Calculated properties

Ar at the Σ9 symmetric tilt boundary with GB plane (114) and tilt axis [11̄0] in bcc Mo, 1 solute atom per 0.84 nm² by PBEsol (remark: only its sign in r2SCAN was checked against measurements) → Rice-Wang change in the work of separation per solute atom (negative if embrittling) (solute at its most stable site on either fracture surface) -5.70 eV
Ta on the Si sublattice at the Σ5 (310)[001] symmetric tilt GB of NiSi₂ with the fluorite structure, 1 solute atom per 0.92 nm² by RPBE (remark: not checked against measurements; may depend strongly on the coverage; the fracture surfaces are metastable; the cut leaves faces that lie above the crystal's plain ones) → Rice-Wang change in the work of separation per solute atom (negative if embrittling) (solute at its most stable site on either fracture surface) 0.96 eV
Rh Σ5 (001) twist GB (fcc) with O, 1 solute atom per 0.72 nm² by PBEsol (remark: only its sign in r2SCAN was checked against measurements) → Rice-Wang change in the work of separation per solute atom (negative if embrittling) (solute at its most stable site on either fracture surface) -2.07 eV
Ge substituting for Cu at the (101)[010] symmetric tilt grain boundary in θ-CuAl2, one solute atom per 0.92 nm² by PBEsol (remark: not checked against measurements; a lower structure of the clean boundary exists) → Rice-Wang change in the work of separation per solute atom (negative if embrittling) (solute at its most stable site on either fracture surface) -0.94 eV
Cl solute at the (202̄1)[12̄10] symmetrical tilt grain boundary in hcp Ru, 1 solute atom per 0.72 nm² by r2SCAN (remark: only its sign was checked against measurements; the host has moments that may be an artifact) → Rice-Wang change in the work of separation per solute atom (negative if embrittling) (solute at its most stable site on either fracture surface) -5.07 eV, change in the work of separation per area (solute at its most stable site on either fracture surface) -1.13 J/m²
W substituting for Mo at the coincidence interface of tetragonal MoSi₂(110) with Ti-terminated TiN(111), areal solute density 1/0.71 nm⁻², commensurate 4:9 surface cells, θ = 0.1°, ε(TiN) = 0.9%, 0.6% by RPBE (remark: the same calculation in r2SCAN missed its lab check; an idealized interface, with no sites tried inside the TiN; the conductor would break within itself first) → Rice-Wang change in the work of separation per solute atom (negative if embrittling) (solute on the TiN fracture surface) 3.76 eV
phosphorus on W sites in the tetragonal WSi₂(110) / Ta-terminated WC-type TaN(0001) coincidence interface, areal solute density 1/0.71 nm⁻², commensurate 4:9 surface cells, θ = 0.2°, ε(TaN) = 3.1%, 2.3% by PBEsol (remark: the same calculation in r2SCAN missed its lab check; an idealized interface, with no sites tried inside the TaN; the conductor would break within itself first) → Rice-Wang change in the work of separation per solute atom (negative if embrittling) (solute on the WSi2 fracture surface) -0.93 eV
P at the Σ13 (320)[001] symmetric tilt grain boundary in fcc Cu, one solute atom per 0.69 nm² by r2SCAN (remark: only its sign was checked against measurements) → Rice-Wang change in the work of separation per solute atom (negative if embrittling) (solute left where the cleavage finds it) -0.57 eV, change in the work of separation per area (solute left where the cleavage finds it) -0.13 J/m²